DFT results

- tetragonal BaPt₂Zn₉ [I4₁/amd]: r²SCAN nearest neighbours (Pt–Zn) 2.60 Å, nearest neighbours (Ba–Zn) 3.41 Å
- monoclinic PdAu₂Ge₄ [P2/m]: r²SCAN nearest neighbours (Au–Ge) 2.56 Å, nearest neighbours (Pd–Ge) 2.60 Å
- tetragonal Fr₂AmCl₆ [I4/mmm]: r²SCAN+rVV10 nearest neighbours (Am–Cl) 2.58 Å, nearest neighbours (Fr–Cl) 3.73 Å
- rocksalt lutetium monoselenide [Fm3̄m]: r²SCAN nearest neighbours (Lu–Se) 2.80 Å
- trigonal Pb₃As₂Se₆ [P3̄]: r²SCAN+rVV10 nearest neighbours (As–Se) 2.41 Å, nearest neighbours (Pb–Se) 3.03 Å
- Y3AuAl3Sn2 [P-62m]: r²SCAN nearest neighbours (Au–Al) 2.73 Å, nearest neighbours (Al–Sn) 2.92 Å, nearest neighbours (Y–Au) 2.93 Å
- monoclinic Na₂NiF₅ [C2/c]: r²SCAN+U nearest neighbours (Ni–F) 1.81 Å, nearest neighbours (Na–F) 2.21 Å
- orthorhombic Mg₅Rh₆Si [Cmmm]: r²SCAN nearest neighbours (Rh–Si) 2.51 Å, nearest neighbours (Mg–Rh) 2.59 Å
- monoclinic Rb₄Bi₂O₅ [Cm]: r²SCAN nearest neighbours (Bi–O) 2.02 Å, nearest neighbours (Rb–O) 2.75 Å
- MgScO(BO3) [Pnma]: r²SCAN nearest neighbours (B–O) 1.37 Å, nearest neighbours (Mg–O) 2.01 Å, nearest neighbours (Sc–O) 2.02 Å
- Y3RhPt2Zn2Sn [Amm2]: r²SCAN nearest neighbours (Rh–Zn) 2.65 Å, nearest neighbours (Rh–Sn) 2.67 Å, nearest neighbours (Pt–Zn) 2.79 Å, nearest neighbours (Y–Rh) 2.82 Å, nearest neighbours (Y–Pt) 2.92 Å
- cubic SmRh₃C [Pm3̄m]: r²SCAN nearest neighbours (Rh–C) 2.09 Å, nearest neighbours (Sm–Rh) 2.96 Å
- orthorhombic manganese telluride [Pnma]: r²SCAN+rVV10 nearest neighbours (Mn–Te) 2.71 Å
- monoclinic Cs₂K₃OsO₆ [C2/m]: r²SCAN nearest neighbours (Os–O) 1.86 Å, nearest neighbours (K–O) 2.58 Å, nearest neighbours (Cs–O) 2.94 Å
- rhombohedral Y₂MgVO₆ [R3̄]: r²SCAN+U nearest neighbours (V–O) 1.92 Å, nearest neighbours (Mg–O) 2.03 Å, nearest neighbours (Y–O) 2.22 Å
- triclinic C₂₄H₃₂N₂NiO₁₀ [P1̄]: r²SCAN+rVV10 nearest neighbours (H–O) 0.98 Å, nearest neighbours (H–C) 1.08 Å, nearest neighbours (C–O) 1.26 Å, nearest neighbours (N–C) 1.33 Å, nearest neighbours (C–C) 1.37 Å, nearest neighbours (Ni–O) 2.01 Å
- rhombohedral Sc₄Zn₃Ge [R3̄m]: r²SCAN nearest neighbours (Sc–Zn) 2.77 Å, nearest neighbours (Sc–Ge) 2.86 Å
- monoclinic Sr₂RhTeO₆ [C2/m]: r²SCAN nearest neighbours (Te–O) 1.91 Å, nearest neighbours (Rh–O) 1.99 Å, nearest neighbours (Sr–O) 2.46 Å
- Rb3ZnSn4 [Pmmn]: r²SCAN nearest neighbours (Zn–Sn) 2.73 Å, nearest neighbours (Rb–Zn) 3.64 Å, nearest neighbours (Rb–Sn) 3.68 Å
- tetragonal Pd₄AgZn₁₅ [P4/mmm]: r²SCAN nearest neighbours (Pd–Zn) 2.68 Å, nearest neighbours (Zn–Zn) 2.68 Å, nearest neighbours (Ag–Zn) 2.72 Å
- monoclinic YAgTe₂ [P2₁/c]: r²SCAN+rVV10 nearest neighbours (Ag–Te) 2.73 Å, nearest neighbours (Y–Te) 3.02 Å
- rhombohedral yttrium dichloride [R3m]: r²SCAN+rVV10 nearest neighbours (Y–Cl) 2.74 Å
- rhombohedral Mg₂AgAu₄Al [R3̄m]: r²SCAN nearest neighbours (Au–Al) 2.63 Å, nearest neighbours (Mg–Au) 2.72 Å, nearest neighbours (Ag–Au) 2.87 Å
- hexagonal Zr₄GaC₂S [P6̄m2]: r²SCAN nearest neighbours (Zr–C) 2.31 Å, nearest neighbours (Zr–S) 2.68 Å, nearest neighbours (Zr–Ga) 2.98 Å